Simulation summary

missing O atom near the interface of a SiO2 film on Si(001) (d = 3.1 Å from interface 2 into a-SiO2, local coordination 2 × Si) was studied in HISS (remark: one site in one model; the carrier is trapped on other atoms nearby; its rebonding leaves an atom further out short of a bond; the defect moves or rebonds away from this site; the same calculation in HSE06 missed its lab check), where its effective Hubbard correlation energy U of the defect at charge 0 equals 4.12 eV. Within harmonic transition-state theory on r2SCAN+rVV10//rev-vdW-DF2, the elementary step N2* → 2N* on Ir(211) in the presence of 9.1 NH* per nm² (lateral cell area: 1.09 nm²) (remark: the same calculation in rev-vdW-DF2 missed its lab check on clean surfaces' barriers; the barrier may be too high, as the path starts above the reactants' lowest state) is found to have a log10 of the reverse rate constant in s⁻¹ at 300 °C, per site at unit coverages of 4.5 and a log10 of the reactive uptake coefficient at 300 °C, excluding site blocking by the layer of -22.1. A surface O atom (bonded to 2 Ga, and to Ti of the adsorbate; 1.8 Å below the adsorbate-free surface's top heavy atom) beside the adsorbed product of the step O-H* + TiCl4 → O-TiCl3* + HCl on hydroxylated β-Ga2O3(010), with 5.8 terminal OH and 5.8 bridging OH per nm² (coverage 0.73 per nm²) was studied in r2SCAN ΔSCF on r2SCAN+rVV10 geometries (remark: its lab check passed, but had no case like this; the product may have lower forms), where its EB(O 1s) (adsorbate-free surface E_vac = 0, calibrated to one experimental line) equals 535.99 eV, its O 1s core-level shift with respect to the substrate line equals 0.25 eV, its initial-state contribution to the O 1s core-level shift relative to the substrate peak equals 0.54 eV and its screening component of the substrate-referenced oxygen 1s binding-energy shift equals -0.29 eV. Within DFT-r2SCAN, an O atom (bonded to 4 In; 2.70 Å from the defect) at interstitial H (charge -1; as H on metal; nearest metals In at 1.8 Å, In at 2.6 Å, In at 2.9 Å, In at 3.0 Å and In at 3.1 Å) in amorphous InGaZnO_x (In/Ga/Zn molar ratio 10/1/1) (remark: not checked against measurements; a learned potential made the glass; the structure isn't a minimum in HSE06; usually not the lowest form at this charge; without the cell's charged background, about 0.2 eV higher per unit of positive charge; with the core hole its sign may differ) is found to have an initial-state O 1s binding energy relative to the average for oxygen in the defect-free film of -0.11 eV and an O 1s binding energy shift without final-state effects, relative to the same atom in the absence of the defect of -0.14 eV. A Ce_Mg center in MgAl2O4 spinel (Fd-3m) (μi = μi(pure element) for every species) was studied in rev-vdW-DF2 with HSE06 band edges (remark: not checked against measurements), where its formation energy with the Fermi level at midgap equals 1.44 eV and its favoured charge state with the Fermi energy at the middle of the band gap equals 1 e. Within r2SCAN+rVV10 with spin–orbit coupling, the Co_Mo+O_S complex, two substituents on neighbouring sites, in isolated free-standing monolayer 2H-MoS2 (remark: such values missed their lab check) is found to have an ε(+/0) − Ev of 0.24 eV, a donor ionization energy (+/0) of 1.48 eV, a position of the +1/0 defect transition level relative to E_vac of -5.88 eV, an acceptor ionization energy (0/−) of 1.27 eV, an Ec − ε(0/−) of 0.46 eV and a position of the 0/-1 defect transition level relative to E_vac of -4.85 eV. The recoil ejection of N from the surface of bare cubic TaN(100) (PKA: outermost N, 5 N-Ta bonds to the surface, polar angle 25° from the outward normal, random unblocked azimuth, 0.77 nm² cell, 0 K) was studied in PBEsol on r2SCAN geometries (remark: not checked against measurements), where its unrelaxed removal energy of neutral N (all atoms fixed) equals 8.16 eV. substitutional C at a Si site of the coincidence interface joining Si-terminated CoSi2(111) to body-centred cubic Ta(110) (Γ = 1/1.22 atoms/nm², 5:8 interface supercell, twisted by 24.7°, Ta lattice strained 0.5% and -1.5%) was studied in DFT-PBEsol (remark: the same calculation in r2SCAN missed its lab check; an idealized interface, with no sites tried inside the Ta; the conductor would break within itself first), where its change in Griffith work of interfacial separation per solute atom (Rice-Wang, negative if embrittling), solute on the CoSi2 fracture surface equals 1.05 eV. An In atom (bonded to 5 O; to 6 O without the defect; 2.39 Å from the defect) at an O vacancy (charge +2; the missing O was bonded to 2 In and 2 Zn; nearest metals Zn at 2.1 Å, Zn at 2.3 Å, In at 2.4 Å, In at 2.4 Å and Zn at 2.8 Å) in amorphous In-Zn oxide (In:Zn = 1:2) was studied in LAK on r2SCAN geometries (remark: such values missed their lab check, which had only other elements; a learned potential made the glass; includes a lasting rearrangement of the glass), where its ¹¹⁵In NMR quadrupolar coupling parameter C_Q equals 273 MHz. Within LC-ωPBE-D3(BJ)/SMD//B3LYP-D4 with no outer waters, the aqueous conversion of [Fe(C2H3O2)3(H2O)3] (octahedral, sextet, ligand bound by 3 carboxyl O) to [Fe(C2H3O2)3(H2O)2] (pentagonal bipyramidal, sextet, ligand bound by 5 carboxyl O) (balanced by liquid water; ligand, in any protonation state: acetate) (remark: not checked against measurements) is found to have a standard Gibbs free energy change at 25 °C of 11.7 kJ mol⁻¹. Within transition-state theory on r2SCAN+rVV10, the reaction GaCl3(g) + H* → GaCl2* + HCl(g) (exchange with a surface group; the two bonds swap partners) at a surface Ge atom on hydrogen-covered germanium (110) surface (lateral cell area of 1.36 nm²) (remark: not checked against measurements) is found to have a log10(rate/s⁻¹) per free site from the gas at 1 Torr, 300 °C of -3.9, a log10(rate/s⁻¹) per free site from the gas at 1 Torr, 400 °C of -3.0, a log10(rate/s⁻¹) per free site from the gas at 1 Torr, 500 °C of -2.3, a log10 k_ads→TS (k in s⁻¹) at 300 °C of 1.7, a log10 k_ads→TS (k in s⁻¹) at 400 °C of 3.4 and a log10 k_ads→TS (k in s⁻¹) at 500 °C of 4.7. the splitting of adsorbed SiI2N(C(CH3)(NCH3))(CH3) into surface-bound SiI2 and N,N'-dimethylacetamidinate fragments on the CoSi2(110) face terminated by both cobalt and silicon (Me-amd: N,N'-dimethylacetamidinate) was studied in rev-vdW-DF2, where its N–Si distance in the transition state, breaking bond equals 2.43 Å, its modulus of the imaginary harmonic frequency of the transition structure on a rigid slab equals 136 cm-1, its Bader charge on the adsorbate in the transition state (net) equals -0.44 e and its ZPE correction to the forward barrier equals -0.01 eV.